{"compound": "AgBr2Cl", "space_group": "#8", "method": "r²SCAN+rVV10", "density-of-states mass of conduction electrons [m0]": 1.0, "electron effective density of states (Nc) at 300 K [cm^-3]": 2.5e+19, "E_CB2 − E_CB1 [eV]": 3.70, "hole effective mass [m0]": 1.1, "valence-band density-of-states effective mass [m0]": 1.6, "effective density of states in the valence band at 300 K [cm^-3]": 4.9e+19}
{"compound": "UCa2Rb3Se6", "space_group": "#12", "method": "r²SCAN+rVV10", "density-of-states mass of conduction electrons [m0]": 7.1, "electron effective density of states (Nc) at 300 K [cm^-3]": 4.7e+20, "energy offset of the next same-spin conduction band [eV]": 0.00, "valence-band density-of-states effective mass [m0]": 22, "effective density of states in the valence band at 300 K [cm^-3]": 2.5e+21, "E(VB) − E(VB−1) in the spin channel of the valence-band maximum [eV]": 0.28}
{"compound": "Be2Cs2S3", "space_group": "#15", "method": "r²SCAN+rVV10", "density-of-states mass of conduction electrons [m0]": 1.8, "electron effective density of states (Nc) at 300 K [cm^-3]": 6.1e+19, "E_CB2 − E_CB1 [eV]": 0.19, "hole effective mass [m0]": 2.6, "valence-band density-of-states effective mass [m0]": 2.8, "effective density of states in the valence band at 300 K [cm^-3]": 1.2e+20}
{"compound": "Ti2ON2", "space_group": "P1", "method": "DFT (r2SCAN)", "density-of-states mass of conduction electrons [m0]": 0.90, "electron effective density of states (Nc) at 300 K [cm^-3]": 2.1e+19, "E_CB2 − E_CB1 [eV]": 0.64, "hole effective mass [m0]": 1.7, "valence-band density-of-states effective mass [m0]": 3.4, "effective density of states in the valence band at 300 K [cm^-3]": 1.6e+20}